Calculated properties

crystal	case	theory	remark	reaction energy with each species adsorbed separately [eV]
the reaction NH3* → NH2* + H* on Rh(111) precovered with 1.9 (MeCp) per nm²	1.57 nm² cell	RPBE//rev-vdW-DF2	not checked against measurements	0.16